Simulation summary

At the r²SCAN level, the (001) face of Sc₂B₃C (#69) shows a work function of 3.3 eV.

According to r²SCAN, the (01-13) surface of LaZr2N3 (P-3m1) has a work function of 2.1 eV.

According to r²SCAN, the (110) surface of tetragonal CrB (I41/amd) has a work function of 5.2 eV. Experiment gives CrB (Cmcm) a work function of 3.03 eV (298 K).

According to r²SCAN, the (110) face of Rh₂SrP₄ (#139) has a work function of 3.2 eV.

According to r²SCAN, the (100) face of Cu₂Pt₃Li₂ (#72) has a work function of 3.8 eV.

At the r²SCAN level, the (111) surface of TaNi12CuZn2 (I4/mmm) shows a work function of 4.8 eV.

At the r²SCAN level, the (100) surface of W6Fe6C (Fd-3m) shows a work function of 4.2 eV.

According to r²SCAN, the (21-30) surface of PtIn (P63/mmc) has a work function of 4.3 eV.